Calculated properties

| formula | space group | system | method | theoretical largest eigenvalue gap in the neighborhood of the Fermi level [eV] | theoretical energy gap between occupied and unoccupied states [eV] |
|---|---|---|---|---|---|
| Mg2CdZnTe4 | Cm | point defect As_Te (next to 2 Cd, 1 Mg and 1 Zn), 1 in 16 | hybrid DFT (HSE06) | 2.051 | 0.000 |
| Ga2Al4As5Sb | Cm | point defect S_As (site 2 of 5), 1 in 15 | AK13 | 1.784 | 0.000 |